an extra K atom in hydrogenated amorphous silicon carbide (SiC:H) with 42% H, Fermi level at mid-gap / r²SCAN (remark: not checked against measurements; the glass is a bond-switching model) / most stable charge state: 1 e
gas-phase reaction of Ir(acac)(CO)2 with SiH2Cl2 to give IrCl(CO)2 and SiH2ClOC(CH3)(CHC(CH3)(O)) by ligand exchange, acac: acetylacetonate / PW6B95-D3(BJ)//ωB97X-D3(BJ) (remark: not checked against measurements) / transition-state enthalpy at 298 K (relative to the separated reactants, singlet path, step 2 of 2): 82.9 kJ/mol
CH2CCHCH* → CH2CCHC* + H* on Rh(111) / RPBE//rev-vdW-DF2 (remark: not checked against measurements) / reaction energy (each species adsorbed separately): 0.02 eV
AlMe3 adsorbed on GaN(0001), with OH on three in four of the top Ga atoms and H2O on the rest, molecular adsorption, coverage 0.95 nm⁻² / r²SCAN+rVV10 (remark: the slab has an unscreened polarization field; the surface is metastable, as it has a lower form; at best metastable, as a reacted form is lower in r2SCAN+rVV10) / shortest bond from adsorbate Al to surface O: 1.91 Å / largest change in Al-C bond length on adsorption: 0.043 Å
reaction Pt(acac)* + H* → Pt* + Hacac* on Si-terminated PtSi(011) (axes b < a < c), Hacac: acetylacetone (enol), acac: acetylacetonate / RPBE//rev-vdW-DF2 (remark: the barrier may be far too high, as the path may not begin at the reactant's lowest pose) / activation barrier from the separately adsorbed reactants: 1.58 eV
otherwise H-terminated 4H-SiC(0001) with bilayer steps, reaction SiH2(g) → SiH2* (addition to dangling bonds; one Si atom bonds to the bare site) at a bare C atom at a step's edge, H on an adjacent C, 2.62 nm² surface cell / ωB97M-V//r²SCAN+rVV10 with a CCSD(T) cluster correction (remark: not checked against measurements; a structure isn't fully relaxed) / reaction energy (from the separated reactants to the product): -3.07 eV
HCN adsorbed on Si-terminated CoSi2(111) / detailed balance with unit sticking on rev-vdW-DF2 (remark: this method missed its lab check on binding energies) / log10 of the desorption rate constant in s⁻¹ (200 °C): 3.2 / log10 of the desorption rate constant in s⁻¹ (300 °C): 5.6 / log10 of the desorption rate constant in s⁻¹ (400 °C): 7.3
TiSi2 in Fddd, B trapped at a vacancy of Ti, B next to 4 Si and 2 Ti / r²SCAN / Bader charge of B: -2.07 e / Bader volume of B: 14.2 Å³
H2 adsorbed on Si0.5Ge0.5(100)-(2×1), with one H on each dimer atom, coverage 0.82 per nm², intact / RPBE-D3//r²SCAN+rVV10 (remark: not checked against measurements; has an imaginary mode, so may not be a minimum; one random arrangement of the alloy) / adsorption energy (negative if bound): -0.07 eV
amorphous InGaZnO4 (cooled at 270 K/ps), O atom (neighbours Ga at 1.83 Å (which has 4 O), Zn at 2.07 Å (4 O), Zn at 2.07 Å (3 O), In at 2.14 Å (6 O); 3.06 Å from the defect) at an O vacancy (charge +2; the missing O was bonded to 1 In, 1 Ga and 1 Zn; nearest metals Zn at 2.1 Å, In at 2.5 Å, Ga at 3.0 Å, Ga at 3.1 Å and Ga at 3.5 Å) / HSE06 on r²SCAN geometries (remark: such values missed their lab check; a learned potential made the glass; the sign means little, as η is near 1) / quadrupole coupling C_Q of ¹⁷O: -2.65 MHz / field-gradient asymmetry η: 0.97
gaseous RuOCl2, name: dichlorooxoruthenium / ωB97X-D3(BJ) (remark: a ground state's spin is unsure) / harmonic wavenumber (mode 1 of 6 in ascending order): 110 cm-1 / harmonic wavenumber (mode 2 of 6 in ascending order): 151 cm-1 / harmonic wavenumber (mode 3 of 6 in ascending order): 198 cm-1 / harmonic wavenumber (mode 4 of 6 in ascending order): 413 cm-1 / harmonic wavenumber (mode 5 of 6 in ascending order): 435 cm-1 / harmonic wavenumber (mode 6 of 6 in ascending order): 1093 cm-1
gaseous IrO2I, name: iododioxoiridium / ωB97X-D3(BJ) / Ir-O distance (center to ligand): 1.667 Å / Ir-I distance: 2.519 Å / I-Ir-O angle: 109 degrees / O-Ir-O angle: 142 degrees